Calculated properties

compound; space group; case; theory; remark; result
HfPdAgAl; F-43m; (110) surface, 6.8 Å film; optB86b-vdW; doubtful; electronic DOS in a window of about ±0.2 eV centered on the Fermi energy 0.745 states/eV per atom
Ti2TaW2Mo4; C2/m, No. 12; (100) surface plane, 6.4 Å slab; rVV10; -; electronic DOS in a window of about ±0.2 eV centered on the Fermi energy 1.031 states/eV per atom
MoPtNi4; F-43m, No. 216; neutral platinum vacancy (V_Pt), cell size N_atoms = 24; HISS; -; electronic DOS in a window of about ±0.4 eV centered on the Fermi energy 0.622 states/eV per atom
Ti2Ta2NbRu5; P4/mmm, No. 123; silver substitutional on ruthenium (Ag_Ru) (13-fold site), 1 of 20 replaced; hybrid DFT (HSE06); -; electronic DOS in a window of about ±0.4 eV centered on the Fermi energy 0.299 states/eV per atom
Rb2TeBr4I2; I4/m; -; PET-MAD-S 1.6+D3(BJ) (machine-learned potential); without LO-TO splitting; highest phonon wavenumber at q = 0 (without LO–TO splitting) 189 cm-1
Ta2IrAl3; P63/mmc; (10-10) surface, 4.4 Å film; DFT (r2SCAN); -; electron work function 4.0 eV
BaPbIn4O8; P2/m, No. 10; -; MACE-MPA-0 (machine-learned potential); -; K0 96 GPa
ordered W0.5Mo0.5S2; Cm, No. 8; atomically thin sheet, layer number N = 1; DFT (LDA); -; ionization potential (IP) 6.1 eV
Ti6Pt7Al16; Fm-3m, No. 225; -; PET-OMat-S (machine-learned potential); -; ΔEf -0.8 eV/atom
ZrTaCo4; F-43m, No. 216; -; BEEF-vdW; -; "spin polarization near the Fermi level -19.32 %; largest local magnetic moment (spin contribution) 0.486 μ_B"
Cs2Sn2O3; R-3m, No. 166; -; rVV10; -; "calculated largest Eg near the Fermi energy 0.886 eV; calculated E_LUMO − E_HOMO 0.886 eV"
As9Se4S2; P-1, No. 2; -; rev-vdW-DF2; doubtful: the cells may differ in a second way, such as a distortion that only some of them made, so their differences needn't come from the stated change; "density 5.370 g/cm^3; average nearest-neighbour interatomic distance 2.548 Å; length of lattice vector a 6.419 Å; unit cell dimension b 6.444 Å; lattice parameter c 9.251 Å; mean nearest-neighbour (NN) distance of selenium for a coordination number of 3 2.721 Å"
SnO2; -; Sb substituting for Sn in a sheet, 1 in 12; DFT (LDA); doubtful: it includes the strain energy of another functional's geometry; ΔE_sub 1.7 eV
Cd5S4Se; R-3m; (11-20) surface, 5.8 Å film; DFT (PBEsol); -; electron work function 5.0 eV
thortveitite (Sc2Si2O7); C2/m; Re substituting for Sc, 1 in 8; DD-RSH-CAM; doubtful; calculated largest Eg near the Fermi energy 4.462 eV
ordered CsLi2As0.5Sb0.5; Pmm2, No. 25; neutral cesium vacancy (V_Cs) (16-fold site), cell size N_atoms = 32; hybrid DFT (HSE06); -; "calculated largest Eg near the Fermi energy 1.322 eV; calculated E_LUMO − E_HOMO 0.000 eV"